Computed values

Formula, Space group, Theory, Volume per atom [Å³/atom]
Hf3O3N2, Cmcm, DFT-HSE06, 14.0